Ce-doped tetragonal ZrO2 (P42/nmc) with 12.5% of the cation sites substituted, ε_xx = ε_yy = 0% referred to the polar phase's (001) plane, this phase's own lowest-energy orientation, one SQS realization, Zr28Ce4O64 by r²SCAN+rVV10 => unit-cell volume per cation site 34.72 Å3, average in-plane stress (positive = tensile, negative = compressive) 1.6 GPa
a-Si3N4 slab terminated by NH2 (4.3 nm⁻²) and NH (4.3 nm⁻²), reaction N-H* + Ru(tmm)(CO)3 → N-Ru(CO)3(tmm·H)* (Ru(tmm)(CO)3 = tricarbonyl(trimethylenemethane)ruthenium) at a full inhibitor layer of butylamine (bound by BuNH2 → C4H11N*; 1.7 per nm²), cell footprint 1.16 nm², gas pressure set to 10 Pa by transition-state theory on HSE06-D3(BJ)//r²SCAN+rVV10 (remark: not checked against measurements; a higher saddle may lie on the way; an unconfirmed saddle; its edge-sharing tetrahedra may be unusually reactive; one patch of a glass that a learned potential made; other bonds change too; the product can fall back, so it assumes a further step that takes 1 s; the slab has a lower form; with estimated vibrations) => log10 of net reaction events per site per second at 150 °C, disregarding competing reactions -9.4, log10 of net reaction events per site per second at 250 °C, disregarding competing reactions -7.9, log10 of net reaction events per site per second at 350 °C, disregarding competing reactions -7.5